inverse Heusler Fe2CoSi [F-43m] by DFT (r2SCAN) => shear modulus 112 GPa, Young's modulus 287 GPa, Poisson ratio 0.28, density 7.65 g/cm³, hydrostatic bulk modulus 218 GPa, universal anisotropy index 1.2
VOF [P2_1] by r2SCAN+U => shear modulus 69.4 GPa, Young's modulus 183 GPa, Poisson ratio 0.32, density 4.33 g/cm³, hydrostatic bulk modulus 166 GPa, universal anisotropy index 1.3 [expt.: VOF (rutile, P42/mnm): density 4.41 g/cm³ (X-ray density, X-ray cell)]
C11H11AgN2O3S [P-1] by r2SCAN+rVV10 => shear modulus 6.6 GPa, Young's modulus 17.8 GPa, Poisson ratio 0.35, density 2.12 g/cm³, hydrostatic bulk modulus 16.5 GPa, universal anisotropy index 9.8
Rb2Cr3As3 [Amm2] by DFT (r2SCAN) => shear modulus 20.0 GPa, Young's modulus 49.3 GPa, Poisson ratio 0.23, density 4.47 g/cm³, hydrostatic bulk modulus 29.9 GPa, universal anisotropy index 0.91